DFT results

zinc blende GaN with Ca on 16.7% of the cation sites and Sn on 16.7% of the cation sites, stress-free, one quasi-random Ga32Ca8Sn8N48 cell / r²SCAN+rVV10 / crystal volume per cation-sublattice site 25.69 Å3
Ca and Si co-doped wurtzite AlN (16.7% and 16.7% of cation sites, respectively), (0001) thin film, -1% epitaxial strain, one Al₃₂Ca₈Si₈N₄₈ SQS supercell, lowest unconstrained path found for ferroelectric switching of 48 f.u. / r²SCAN+rVV10 / V‡ per cation site 22.13 Å3 / ratio of lattice constants c/a at the transition state 1.637 / calculated E_gap (at the transition state) 2.83 eV
ZrO₂ (polar orthorhombic, No. 29) doped with La and Ta on 6.25% and 6.25% of the cation sites respectively, (001) epitaxial film, biaxial strain of +2%, alloy modelled by one Zr₂₈La₂Ta₂O₆₄ SQS, spatially uniform switching where the spacer layers turn polar and the polar layers turn into spacers / r²SCAN+rVV10 (remark: the band's highest image may be no saddle) / V‡ per cation site 35.51 Å3 / calculated E_gap (at the transition state) 4.44 eV
ZrO₂ (polar orthorhombic, No. 29) doped with Ge and Ti on 6.25% and 6.25% of the cation sites respectively, stress-free cell, one SQS of composition Zr₂₈Ge₂Ti₂O₆₄, uniform +P to -P reversal, polar ↔ spacer layers / r²SCAN+rVV10 (remark: the polar phase is strongly distorted) / V‡ per cation site 33.73 Å3 / calculated E_gap (at the transition state) 3.55 eV
Cd-doped wurtzite ZnO with Cd on 8.33% of cation sites, (0001) layer biaxially strained by -3%, one Zn₄₄Cd₄O₄₈ quasirandom cell, no configurational averaging / r²SCAN+rVV10 / crystal volume per cation-sublattice site 23.33 Å3 / c/a axial ratio 1.709 / mean internal coordinate u 0.3642 / average in-plane normal stress, (σ1 + σ2)/2, tension positive -6.3 GPa
As-doped wurtzite Al₀.₇₅Sc₀.₂₅N (4.17% anion substitution), unstressed, one Al₃₆Sc₁₂N₄₆As₂ SQS, +P to −P along the lowest unconstrained path located, 48 f.u. switched / r²SCAN+rVV10 / V‡ per cation site 23.51 Å3 / ratio of lattice constants c/a at the transition state 1.561 / calculated E_gap (at the transition state) 2.77 eV
Be-Ge codoped zincblende GaN with 4.17% and 4.17% of the cations replaced, respectively, unstressed, disorder represented by a single Ga₄₄Be₂Ge₂N₄₈ quasirandom cell / r²SCAN+rVV10 / crystal volume per cation-sublattice site 22.29 Å3
polar o-Hf₀.₅Zr₀.₅O₂ with 12.5% of the cations replaced by Gd and 3.12% of the O sites left vacant as compensation, epitaxially strained to the (111) plane of the polar phase at +2% biaxial strain, in its own lowest-energy orientation, single Hf₁₄Zr₁₄Gd₄O₆₂ SQS / r²SCAN+rVV10 (remark: the best-oriented polar phase is strongly distorted) / crystal volume per cation-sublattice site 35.01 Å3 / average in-plane normal stress, (σ1 + σ2)/2, tension positive 5.2 GPa
polar o-Hf₀.₅Zr₀.₅O₂ with 6.25% of the cations replaced by Lu and 1.56% of the O sites left vacant as compensation, (001) thin film, 0% epitaxial strain, one Hf₁₅Zr₁₅Lu₂O₆₃ SQS supercell, lowest unconstrained path found for ferroelectric switching of 32 f.u. / r²SCAN+rVV10 / V‡ per cation site 33.84 Å3 / calculated E_gap (at the transition state) 4.11 eV
polar o-Hf₀.₅Zr₀.₅O₂ with 6.25% of the cations replaced by Mg and 3.12% of the O sites left vacant as compensation, (111) layer biaxially strained by -2%, one Hf₁₅Zr₁₅Mg₂O₆₂ quasirandom cell, no configurational averaging / r²SCAN+rVV10 / crystal volume per cation-sublattice site 32.77 Å3 / d_polar, anion average, referenced to fluorite sites 0.246 Å / average in-plane normal stress, (σ1 + σ2)/2, tension positive -7.3 GPa
polar o-Hf₀.₇₅Zr₀.₂₅O₂ with 6.25% of the cations replaced by Mg and 3.12% of the O sites left vacant as compensation, stress-free, one Hf₂₃Zr₇Mg₂O₆₂ SQS, homogeneous ferroelectric reversal along the tetragonal-mediated path / r²SCAN+rVV10 / V‡ per cation site 33.09 Å3 / calculated E_gap (at the transition state) 4.52 eV
polar o-HfO₂ with 6.25% of the cations replaced by Y and 1.56% of the O sites left vacant as compensation, (111) epitaxial film, biaxial strain of -2%, alloy modelled by one Hf₃₀Y₂O₆₃ SQS, spatially uniform switching where the spacer layers turn polar and the polar layers turn into spacers / r²SCAN+rVV10 / V‡ per cation site 33.00 Å3 / calculated E_gap (at the transition state) 4.18 eV
wurtzite AlN with Mg on 25% of the cation sites and W on 8.33% of the cation sites, stress-free, one quasi-random Al32Mg12W4N48 cell, uniform polarization reversal through the layered hexagonal structure / r²SCAN+rVV10 (remark: an electronic state is unsure) / V‡ per cation site 21.26 Å3 / ratio of lattice constants c/a at the transition state 1.301
orthorhombic antipolar ZrO₂ (space group No. 61, Pbca) containing tin on 6.25% of its cation sites, epitaxially strained to the (001) plane of the polar phase at -2% biaxial strain, in its own lowest-energy orientation, single Zr₃₀Sn₂O₆₄ SQS / r²SCAN+rVV10 / crystal volume per cation-sublattice site 33.68 Å3 / average in-plane normal stress, (σ1 + σ2)/2, tension positive 0.8 GPa
tetragonal (P42/nmc) ZrO2 with Y on 6.25% of the cation sites and H on 3.12% of the anion sites, stress-free, one quasi-random Zr30Y2O62H2 cell / r²SCAN+rVV10 / crystal volume per cation-sublattice site 33.74 Å3
polar orthorhombic (Pca21) ZrO2 with Si on 3.12% of the cation sites and Sn on 3.12% of the cation sites, stress-free, one quasi-random Zr30SiSnO64 cell, uniform polarization reversal with the polar and spacer layers swapping roles / r²SCAN+rVV10 / V‡ per cation site 34.05 Å3 / calculated E_gap (at the transition state) 4.37 eV
ZrO₂ (polar orthorhombic, No. 29) doped with La and W on 12.5% and 6.25% of the cation sites respectively, σ = 0, Zr₂₆La₄W₂O₆₄ SQS (one configuration), homogeneous P reversal through Pbcm, O anions traversing the metal planes / r²SCAN+rVV10 / V‡ per cation site 34.60 Å3 / calculated E_gap (at the transition state) 2.53 eV
Pbcn-Hf₀.₅Zr₀.₅O₂ containing 3.12 at.% La (cation basis) and 1.56 at.% H (anion basis), unstressed, disorder represented by a single Zr₁₆Hf₁₅LaO₆₃H quasirandom cell / r²SCAN+rVV10 / crystal volume per cation-sublattice site 36.73 Å3
Hf₀.₅Zr₀.₅O₂ (polar orthorhombic, No. 29) doped with Ca and Ta on 6.25% and 12.5% of the cation sites respectively, stress-free, one Hf₁₃Zr₁₃Ta₄Ca₂O₆₄ SQS, homogeneous ferroelectric reversal along the tetragonal-mediated path / r²SCAN+rVV10 (remark: the tetragonal structure is distorted) / V‡ per cation site 33.72 Å3 / calculated E_gap (at the transition state) 4.18 eV
antipolar orthorhombic (Pbca) Hf0.5Zr0.5O2 with S on 1.56% of the anion sites, unstressed, disorder represented by a single Hf₁₆Zr₁₆O₆₃S quasirandom cell / r²SCAN+rVV10 / crystal volume per cation-sublattice site 33.56 Å3
vacancy-compensated Ba-doped Hf₀.₅Zr₀.₅O₂ in the antipolar Pbca structure, 6.25% Ba on cation sites, 3.12% V_O on O sites, epitaxially strained to the (111) plane of the polar phase at -2% biaxial strain, in its own lowest-energy orientation, single Hf₁₅Zr₁₅Ba₂O₆₂ SQS / r²SCAN+rVV10 / crystal volume per cation-sublattice site 33.37 Å3 / average in-plane normal stress, (σ1 + σ2)/2, tension positive -5.9 GPa
polar o-Hf₀.₇₅Zr₀.₂₅O₂ with 3.12% of the cations replaced by Ca and 1.56% of the O sites left vacant as compensation, unstressed, disorder represented by a single Hf₂₃Zr₈CaO₆₃ quasirandom cell / r²SCAN+rVV10 / crystal volume per cation-sublattice site 33.47 Å3 / d_polar, anion average, referenced to fluorite sites 0.276 Å
vacancy-compensated La-doped ZrO₂ in the antipolar Pbca structure, 6.25% La on cation sites, 1.56% V_O on O sites, epitaxially strained to the (001) plane of the polar phase at -3% biaxial strain, in its own lowest-energy orientation, single Zr₃₀La₂O₆₃ SQS / r²SCAN+rVV10 / crystal volume per cation-sublattice site 33.85 Å3 / average in-plane normal stress, (σ1 + σ2)/2, tension positive -3.7 GPa
polar o-HfO₂ with 12.5% of the cations replaced by Sc and 3.12% of the O sites left vacant as compensation, Hf₂₈Sc₄O₆₂ SQS (one configuration), (111) film strained biaxially by 0%, collective polarization reversal, o-t-o path / r²SCAN+rVV10 (remark: the tetragonal structure is distorted) / V‡ per cation site 33.12 Å3 / calculated E_gap (at the transition state) 4.60 eV
O-deficient orthorhombic Pca2_1 HfO₂ with uncompensated vacancies on 3.12% of the O sites, (111) film, in-plane strain 0% (biaxial), Hf₃₂O₆₂ cell, uniform P → −P via Pbcm, O ions crossing cation planes / r²SCAN+rVV10 / V‡ per cation site 32.23 Å3 / calculated E_gap (at the transition state) 2.03 eV
Al/Nb-codoped HfO₂ in the antipolar Pbca phase, 6.25 cation% Al and 6.25 cation% Nb, epitaxially strained to the (001) plane of the polar phase at +2% biaxial strain, in its own lowest-energy orientation, single Hf₂₈Al₂Nb₂O₆₄ SQS / r²SCAN+rVV10 / crystal volume per cation-sublattice site 33.08 Å3 / average in-plane normal stress, (σ1 + σ2)/2, tension positive 8.0 GPa
As-doped wurtzite GaN (2.08% anion substitution), mechanically free, Ga₄₈N₄₇As cell, lowest of the unconstrained pathways found for reversing the polarization of 48 formula units / r²SCAN+rVV10 / V‡ per cation site 23.60 Å3 / ratio of lattice constants c/a at the transition state 1.655 / calculated E_gap (at the transition state) 1.94 eV
HfO₂ (Pca2₁) doped with Ti at 12.5% of the cation sublattice, Hf₂₈Ti₄O₆₄ SQS (one configuration), (001) film strained biaxially by -2%, collective polarization reversal, o-t-o path / r²SCAN+rVV10 (remark: the tetragonal structure is distorted) / V‡ per cation site 31.80 Å3 / calculated E_gap (at the transition state) 3.43 eV
polar orthorhombic (Pca21) Hf0.25Zr0.75O2 with Ti on 3.12% of the cation sites, stress-free, one quasi-random Zr24Hf7TiO64 cell, uniform polarization reversal with the polar and spacer layers swapping roles / r²SCAN+rVV10 (remark: another path to the same state is lower) / V‡ per cation site 35.91 Å3 / calculated E_gap (at the transition state) 3.91 eV
layered hexagonal (held flat) AlN with Mg on 12.5% of the cation sites and Zr on 12.5% of the cation sites, with the dopants confined to every second basal plane, stress-free, Al36Mg6Zr6N48 cell / r²SCAN+rVV10 / crystal volume per cation-sublattice site 21.23 Å3 / c/a axial ratio 1.261
NaCl-type GaN with 12.5% Ca and 12.5% Sn substitution on the cation sublattice, unstressed, disorder represented by a single Ga₃₆Ca₆Sn₆N₄₈ quasirandom cell / r²SCAN+rVV10 / crystal volume per cation-sublattice site 21.68 Å3
t-phase HfO₂ (space group P42/nmc) with 6.25 cation% La and 6.25 cation% P, unstressed, disorder represented by a single Hf₂₈La₂P₂O₆₄ quasirandom cell / r²SCAN+rVV10 (remark: the tetragonal cell is distorted, and is tetragonal only on average) / crystal volume per cation-sublattice site 33.75 Å3